DFT results

According to r2SCAN on HSE06 geometries, a Co_Hf center in ordered Hf₀.₅Zr₀.₅O₂ [Pc] (polar orthorhombic phase, Hf and Zr in alternate (001) planes, charge +1, spin 1, about C1 symmetry, nucleus: Zr with 7 O at 2.08 to 2.29 Å, 3.63 Å from the atom with the most spin) (remark: hardly checked against measurements for such a metal; a lower, rearranged state exists; the ground state is unsure; the isotropic part lacks core polarization; in a test radical the isotropic part was over 25% off the all-electron value) has an axial ⁹¹Zr hyperfine coupling b (A∥ = a + 2b) of -0.86 MHz.
At the DD-PBE0 on HSE06 geometries level, N on O's site next to Sr on Zr's site in monoclinic ZrO2 [P21/c] (charge +2, spin 1/2, on the O site with 3 Zr at a mean 2.09 Å, about C1 symmetry, nucleus: Zr with 7 O at 2.01 to 2.35 Å, 3.15 Å from the atom with the most spin) (remark: the isotropic part lacks core polarization) shows an axial ⁹¹Zr hyperfine coupling b (A∥ = a + 2b) of -2.28 MHz.